Simulation summary

1. Pt$_{3}$Rh$_{5}$ (110) surface (space group P4/mmm), 5.7 Å film: DFT-PBEsol electron work function 5.35 eV
2. PtNi5Al6 (space group P4/mmm), neutral Ni vacancy (site 3 of 3), 48-atom cell, from the pure elements: AM05 (remark: doubtful: it includes the strain energy of another functional's geometry) energy of formation 1.44 eV
3. CuGe$_{2}$InO$_{6}$ (space group R3), Al dopant on a Ge site (Al$_{Ge}$) (site 1 of 2), 1 in 8: SOGGA electronic density of states near the Fermi level (within about 0.4 eV) 0.661 states/eV per atom
4. HfZr5Ga2O2 (space group Amm2): DFT-HSE06 mean atomic volume 16.7 Å³ per atom
5. AgCu$_{3}$Li$_{4}$O$_{8}$Sr$_{4}$ (space group Pm): DD-r2SCANH theoretical band-gap energy 3.87 eV
6. Ag$_{2}$MgS$_{3}$SiTe (space group Cm): DFT-PBEsol average electron effective mass 0.19 m0
7. AgRh$_{2}$Sn$_{4}$ (10-11) surface (space group R-3m), 7.3 Å film: DFT-r2SCAN surface formation energy 0.82 J m-2
8. Au2Ag2In (space group R3m), neutral Au vacancy (next to 9 Au and 3 In), 35-atom cell, from the pure elements: AM05 (remark: doubtful: it includes the strain energy of another functional's geometry) energy of formation 0.88 eV
9. La4NiGa3 (space group Pmm2), neutral La-on-Ni antisite, 32-atom cell: DFT-HSE06 electronic density of states near the Fermi level (within about 0.4 eV) 0.681 states/eV per atom
10. BrF$_{2}$NaSn (space group P2$_{1}$/m): DFT (LDA) (remark: doubtful: it includes the strain energy of another functional's geometry) ΔH$_{f}$ -2.20 eV atom⁻¹
11. BaMg4In8 (space group C2/m), neutral H interstitial, 26-atom cell, from the pure elements: DFT-r2SCAN energy of formation 0.27 eV
12. As$_{2}$CrLa, (11-20)-oriented film, about 8 Å thick (on the ordered crystal's own axes): DFT-PBEsol electronic density of states near the Fermi level (within about 0.2 eV) 0.489 states/eV per atom, spin polarization around the Fermi energy 22.54 %, largest on-site spin moment 2.745 Bohr magnetons
13. Na8Cu5O10 (space group Cm), neutral Na vacancy (site 4 of 5), 46-atom cell: PBEsol+DMFT largest long-lived d-shell local moment in the paramagnetic state 0.655 Bohr magnetons, maximum short-time (τ = 0) d-shell moment 0.895 Bohr magnetons
14. Co$_{12}$GaSi$_{6}$Zr$_{2}$ (space group P1), middle pair: MACE-MPA-0 (machine-learned potential) energy of the pair relative to the two isolated defects 0.605 eV
15. Ni$_{3}$Rh (space group Pm-3m): MS-B86bl (remark: doubtful: it includes the strain energy of another functional's geometry) ΔH$_{f}$ 0.04 eV atom⁻¹
16. FeB4 (space group Pnnm), Cr substituting for Fe, 1 in 8: optB88-vdW electronic density of states near the Fermi level (within about 0.4 eV) 0.335 states/eV per atom
17. 4H-CSi (space group P6$_{3}$mc), neutral Ag interstitial (Ag$_{i}$), 72-atom cell, from the pure elements: N12 (remark: doubtful: it includes the strain energy of another functional's geometry) energy of formation 9.70 eV
18. Sr4PtAg (space group P4/mmm), neutral Sr vacancy, 24-atom cell, from the pure elements: DFT-PBEsol (remark: doubtful) energy of formation 0.80 eV
19. IrN$_{3}$Sr$_{3}$ (space group P6$_{3}$/m), neutral Ir interstitial (Ir$_{i}$), 28-atom cell: DFT-PBEsol electronic density of states near the Fermi level (within about 0.4 eV) 0.593 states/eV per atom
20. Mg6ZnGa (space group Amm2), In substituting for Ga, 1 in 8: DFT-PBEsol electronic density of states near the Fermi level (within about 0.4 eV) 0.387 states/eV per atom
21. ScHfIrCu (space group F-43m), (110) surface, 11.4 Å film: DFT-PBEsol surface formation energy 1.65 J m-2
22. Mn$_{2}$NbZr (110) surface (space group Fm-3m), 8.7 Å film: MS-PBEl (remark: doubtful: it includes the strain energy of another functional's geometry) surface formation energy 2.36 J m-2
23. Co$_{2}$Ti$_{3}$ (space group P4/mmm), Fe dopant on a Co site (Fe$_{Co}$) (13-fold site), 1 in 16: DFT-PBEsol (remark: doubtful) cell spin magnetic moment 8.478 Bohr magnetons
24. CSZr$_{2}$ MAX phase (11-20) surface, 6.8 Å film: DFT-r2SCAN electron work function 3.23 eV
25. TaMoSi (space group Pnma), (001) surface, 8.0 Å film: DFT-PBEsol electronic density of states near the Fermi level (within about 0.2 eV) 0.776 states/eV per atom
26. Ga$_{2}$GeRh$_{2}$ (space group P-3m1), neutral Rh antisite on the Ge site (Rh$_{Ge}$), 30-atom cell, from the pure elements: DFT-r2SCAN energy of formation 1.31 eV
27. PtNiGe2 (space group P21/m): PBEsol+DMFT largest long-lived d-shell local moment in the paramagnetic state 0.055 Bohr magnetons, maximum short-time (τ = 0) d-shell moment 0.983 Bohr magnetons, quasiparticle mass enhancement factor m*/m$_{b}$ 1.129
28. AsHfP (100) surface (space group P4/nmm), 10.7 Å film: SevenNet-l3i5 (machine-learned potential) surface formation energy 1.47 J m-2
29. Fe7Co (space group Fmmm), (110) surface, 4.0 Å film: EAM (force field) surface formation energy 1.35 J m-2
30. Al$_{3}$Ca$_{2}$Ga$_{4}$Zn (space group P-4m2), Ag dopant on a Zn site (Ag$_{Zn}$), 1 in 4: DFT-r2SCAN electronic density of states near the Fermi level (within about 0.4 eV) 0.208 states/eV per atom
31. Al$_{2}$GaIn$_{4}$P$_{7}$ (space group Imm2), Se dopant on a P site (Se$_{P}$) (site 3 of 7), 1 in 14: DFT-HSE06 theoretical largest E$_{g}$ near the Fermi energy 1.677 eV, theoretical energy separation between the highest filled and lowest empty states 0.000 eV
32. O$_{3}$SnTa (space group C2), Al dopant on a Sn site (Al$_{Sn}$) (site 2 of 2), 1 in 6: DFT-HSE06 theoretical energy separation between the highest filled and lowest empty states 0.000 eV